PBEsol ΔSCF on r2SCAN+rVV10 geometries gives a C atom (bonded to 3 H and O; one of 4 alike) of intact adsorbed Hf(OMe)4 on bare Cu(111) (coverage 1.14 per nm²) (remark: its lab check passed, but had no case like this) a C 1s BE (vs. EF, one-point calibration to experiment) of 286.16 eV.
r2SCAN+rVV10 gives a surface Si atom (bonded to 4 Ni and Si, and to Cl of the adsorbate; 0.1 Å above the adsorbate-free surface's top heavy atom; one of 2 alike) beside reacted Cl2 (split into 2 × Cl (on Si)) on bare (010) surface of NiSi (space group Pnma, b < a and b < c) (θ = 0.89 nm⁻²) (remark: the thin slab distorts; the surface is metastable, as it has a lower form; other products may be lower) a minimum Si–Ni bond length of 2.26 Å, a longest Si–Ni bond length of 2.44 Å, a bond length d(Si-Si) of 2.48 Å and a Si–Cl bond length to the adsorbate of 2.09 Å.
PBEsol ΔSCF on HSE06 geometries predicts that a Ge atom (bonded to 1 H at 1.52 Å and 3 Ge at 2.46 to 2.52 Å; 0.2 Å into the Ge from the interface) in a stack of GeO2-covered Ge(001) (model #2) (remark: atoms' shifts narrowly missed their lab check; one small model of the interface) has a germanium 2p binding energy minus its average over the interior of the Ge layer of 0.19 eV, a Ge 2p BE shift due to initial-state effects, relative to the average BE inside the Ge of 0.00 eV and a final-state (relaxation) component of the Ge 2p chemical shift referenced to the mean peak position inside the germanium of 0.19 eV.
HSE06 (partly with r2SCAN force constants) + T-matrix and Boltzmann transport gives a Si atom occupying a Ga lattice site (Si_{Ga}) in α-gallium oxide (q = +1, w/o free-carrier scattering, directional avg.) (remark: the same calculation in r2SCAN missed its lab check on dopants that give free carriers; the defect's scattering is probably a little low) a lattice thermal conductivity at 300 K for a defect concentration of 1 × 10¹⁷ cm⁻³ of 14.7 W/m-K, a phonon heat conductivity for 1 × 10¹⁸ defects per cubic centimetre at 300 K of 14.7 W/m-K, a lattice thermal conductivity (LTC) with 1 × 10^19 defects/cm^3 at T = 300 K of 14.6 W/m-K, a lattice thermal conductivity (LTC) with 1 × 10^20 defects/cm^3 at T = 300 K of 13.8 W/m-K and a lattice part of the thermal conductivity at 300 K with 1 × 10²¹ defects per cm³ of 10.3 W/m-K.